{"compound": "CdTlNaSe2", "space_group": "C2/m", "method": "optB88-vdW", "hole mass (harmonic mean over directions) [m_e]": 0.482}
{"compound": "NbAgK2O4", "space_group": "I-4", "method": "MACE-MPA-0 (machine-learned potential)", "volume [Å³ per atom]": 20.5}
{"compound": "ordered Hg0.4Cd0.6S0.6Te0.4", "space_group": "R3m", "method": "DFT-HSE06", "formation energy [eV per atom]": -0.49}
{"compound": "YC8", "space_group": "P6/mmm", "method": "DFT-r2SCAN", "volume [Å³ per atom]": 10.4}
{"compound": "Ba2Cu2STeSe", "space_group": "Cm", "system": "+1% biaxial strain in the (001) plane", "method": "DFT-r2SCAN", "calculated band gap [eV]": 1.22}
{"compound": "Ga2Pd2LuBa", "space_group": "P-3m1", "method": "DFT-r2SCAN", "resistivity from phonons at 300 K (in the basal plane) [μΩ cm]": 29.12, "resistivity from phonons at 300 K (along c) [μΩ cm]": 127.6, "electron-phonon coupling constant λ": 0.580, "electrons' mean free path at 300 K [nm]": 4.017}
{"compound": "SnLa2BaO6", "space_group": "R3", "method": "MACE-MPA-0 (machine-learned potential)", "bulk modulus [GPa]": 96}
{"compound": "MoCo4Al3", "space_group": "P4/mmm", "method": "vdW-DF-cx", "calculated band gap [eV]": 0.00}